Hf2(CN2)N2 (P-3m1) by r2SCAN meta-GGA -> energy separation ΔE to the next valence band 0.63 eV
Sr2Co(CO3)F5 (P21/c) by r²SCAN+U -> energy separation ΔE to the next valence band 0.00 eV
Pb5Te4S (R-3m) by r²SCAN+rVV10 -> energy separation ΔE to the next valence band 0.34 eV
KLiSr2Cl6 (R3) by r²SCAN+rVV10 -> energy separation ΔE to the next valence band 0.00 eV
C16H8S4Se4 (P-1) by r²SCAN+rVV10 -> energy separation ΔE to the next valence band 0.03 eV
CsK2PbCl5 (Immm) by r²SCAN+rVV10 -> energy separation ΔE to the next valence band 1.25 eV
beta-TeI by r²SCAN+rVV10 -> energy separation ΔE to the next valence band 0.13 eV
Ca2RhTaO6 (P21/c) by r2SCAN meta-GGA -> energy separation ΔE to the next valence band 0.00 eV